InGaTe2 (space group P63mc) by LDA => energy of formation -0.3 eV/atom
Na₄Cr₆TlO₁₂ (space group No. 2) by PBE+U => energy of formation -2.1 eV/atom
lanthanum scandate (space group No. 164) by GGA-PBE => energy of formation -3.3 eV/atom
YAl₃N₄ (space group No. 47) by GGA-PBE (remark: doubtful: it includes the strain energy of another functional's geometry) => energy of formation -1.0 eV/atom